Computed values

* C32H34Cl4O6W2 (space group P-1): r2SCAN+rVV10 energy above the hull (EAH) 262 meV atom⁻¹, energy of cohesion 4.86 eV per atom, theoretical density 2.01 g/cc, DFT+SOC formation energy -0.178 eV per atom
* Rb3ScNp2Te6 (space group C2/m): r2SCAN+rVV10 energy above the hull (EAH) 11 meV atom⁻¹, energy of cohesion 4.06 eV per atom, theoretical density 5.75 g/cc
* DyErAg2O4 (space group P-3m1): r2SCAN (remark: 4f levels left out) energy above the hull (EAH) 2 meV atom⁻¹, theoretical density 7.80 g/cc
* cuspidine-type Nd4Ga2O9: r2SCAN (remark: 4f levels left out) energy above the hull (EAH) 14 meV atom⁻¹, theoretical density 6.10 g/cc